formula & symmetry & functional & longitudinal speed of sound in a polycrystal [km/s] & transverse speed of sound in a polycrystal [km/s] & elastic Debye temperature [K] \\
\hline
Pd$_{7}$Cd & Fm$\bar{3}$m, cubic & PET-MAD-S 1.6 (machine-learned potential) & 4.335 & 1.953 & 264.0 \\